First-principles data

compound	space group	case	functional	remark	E_vac − EF [eV]
TaVB4	P6/mmm	(11-20) surface, thickness t = 6.1 Å	optB88-vdW	-	5.3
TiBi4	C2/c	(0 0 1) surface, thickness t = 4.5 Å	HISS	-	4.1
HfInSe2	R3m	(11-20) surface, thickness t = 5.4 Å	PBEsol	-	4.1
PtAl	-	thin (110)-oriented layer, ~9 Å thick, outermost Al replaced by Si	LDA	-	5.2
Pt5NiGe3	Amm2	(0 1 0) surface, thickness t = 5.8 Å	HSE06	-	5.0
MgAu2Bi	P4/mmm	(110) surface, 7.3 Å film	HSE06	-	4.1
AlGeTe3	-	atomically thin sheet	r2SCAN	-	5.3
Ba2PdCuP2	P-6m2	(11-20) surface, thickness t = 6.2 Å	HSE06	doubtful	2.9
Mg4Sc5Al	P4/mmm	(1 1 0) surface, thickness t = 9.9 Å	HSE06	-	3.9
Hf2O	-	thin (001)-oriented layer, approximately 8 Å thick	HSEsol	-	3.3
ScOsGe	P-62m	(10-10) surface, 18.0 Å film	HSE06	doubtful	4.2
Ag8In3	C2/m	(1 0 0) surface, thickness t = 4.5 Å	LDA	-	4.3
HfZrSeTe3	Cm	atomically thin sheet, 1 ML	vdW-DF-C09	-	4.9
Cu8In	I4/mmm	(110) surface, 11.0 Å film	TM	-	4.5
Zr5Ni2	C2/c	(100) surface, 7.6 Å film	r²SCAN+rVV10	-	3.0
Hf5RuRh4	-	(110) film, about 9 Å thick, with Cu for the outermost Rh	r2SCAN	-	4.1
Co2PtNi2	-	thin (001)-oriented layer, ~8 Å slab cut parallel to the {110} planes of the tetragonal parent structure	LDA	-	4.6
FePtPdNi	R3m	(11-20) surface, thickness t = 5.3 Å	PBEsol	-	4.9
YPd3Au4	I4/mmm	(1 0 0) surface, thickness t = 10.2 Å	vdW-DF2	-	4.5
V5Se4	I4/m	(110) surface, 13.0 Å film	HSE06	-	4.0
FeCuAl	P4/nmm	(1 0 0) surface, thickness t = 4.4 Å	SCAN+rVV10	-	4.2
Ta2MnFe	P4/mmm	(1 1 0) surface, thickness t = 8.6 Å	MGGAC	-	4.8
LaCuAlSi2	I-4m2	(1 0 0) surface, thickness t = 6.1 Å	WC	doubtful	3.6
Li2CdSb	-	thin (110)-oriented layer, ~7 Å thick, outermost Cd replaced by Tl	PBEsol	doubtful: the k-mesh, or the interpolation on it, may be too coarse	3.8
NbWMo	C2/m	(1 0 0) surface, thickness t = 7.8 Å	HLE17	-	4.2
Mg3RuPd2Sn3	P-62m	(10-10) surface, thickness t = 19.7 Å	r2SCAN	-	4.3
LaPtGe3	P2/m	(1 0 0) surface, thickness t = 12.7 Å	r2SCAN	-	4.1
Zr8Sn	-	thin (110)-oriented layer, ~14 Å slab cut parallel to {100} of the cubic parent structure, with Hf occupying the outermost Zr sites	r2SCAN	-	4.1
Ta2Mo3	R-3m	(0001) surface, thickness t = 4.6 Å	r²SCAN+SOC	-	3.6
MgScZr2	P4mm	(110) surface, 4.5 Å film	r²SCAN+SOC	-	3.5
V2WSi2	P4/mbm	(1 0 0) surface, thickness t = 9.7 Å	HSE06	-	4.7
Li2NiIn	F-43m	(110) surface, 6.5 Å film	PBEsol	-	3.7